{"compound": "Cu4ZnAl3", "space_group": "Pmma", "system": "neutral Zn vacancy, 32-atom cell", "method": "r2SCAN", "DOS near EF (about ±0.4 eV) [states/eV per atom]": 0.206}
{"compound": "Sc2Fe3Al", "space_group": "P63/mmc, No. 194", "method": "r2SCAN", "DOS near EF (about ±0.4 eV) [states/eV per atom]": 0.844, "electron spin polarization in an energy window around EF [%]": -37.42, "largest on-site spin moment [μB]": 2.373}